First-principles data

compound	system	theory	remark	result
Hf segregant at the N-terminated Cu(111)/TiN(111) coincidence interface	Cu-site substitutional solute 0.5 Å off the interface plane, 1 solute per 0.66 nm², 4:3 surface-cell ratio, 30° in-plane rotation, TiN under -2.4% and -2.4% strain	DFT-r2SCAN	not checked against measurements; an idealized interface, with no sites tried inside the TiN; the two sides sheared, so it depends on the coverage	E_seg vs. substitutional solute in bulk Cu (E_seg < 0: segregation favored) -2.66 eV
Sn at the Cu(111)/3C-SiC(111) coincidence interface with Si-terminated SiC	one solute atom per 0.72 nm², with SiC strained -1.4% and -1.4% to fit a 13:9 surface-cell match at 13.9° rotation	DFT-r2SCAN	not checked against measurements; an idealized interface, with no sites tried inside the SiC	lowest segregation energy, referenced to a substitutional site in bulk Cu (negative values favour segregation) -0.29 eV
gold at the Σ9 (221)[1-10] symmetric tilt grain boundary in fcc copper	one solute per 0.77 nm² of boundary area	DFT-r2SCAN	this method missed its lab check	lowest segregation energy, referenced to a substitutional site in bulk Cu (negative values favour segregation) -0.23 eV
Ag segregant at the N-terminated Cu(111)/WC-type TaN(0001) coincidence interface	one solute atom per 0.66 nm², with TaN strained -0.6% and -0.6% to fit a 4:3 surface-cell match at 30° rotation	DFT-r2SCAN	not checked against measurements; an idealized interface, with no sites tried inside the TaN	lowest segregation energy, referenced to a substitutional site in bulk Cu (negative values favour segregation) -0.04 eV
Al impurity at the coincidence-matched Cu(111)/Ta(110) (bcc) heterointerface	one solute per 0.78 nm² of interface, lattice-matched at 14:10 surface cells with a 10.2° twist, mismatch strain of 3.1% and -2.7% taken up by Ta	DFT-r2SCAN	not checked against measurements; an idealized interface, with no sites tried inside the Ta	lowest segregation energy, referenced to a substitutional site in bulk Cu (negative values favour segregation) -0.10 eV
silver at the coincidence-lattice interface of copper (111) with the (0001) face of β-phase Si3N4	one solute atom per 0.50 nm², with Si3N4 strained -0.3% and -0.3% to fit a 9:1 surface-cell match at 0° rotation	DFT-PBEsol	not checked against measurements; an idealized interface, with no sites tried inside the Si3N4	lowest segregation energy, referenced to a substitutional site in bulk Cu (negative values favour segregation) -0.26 eV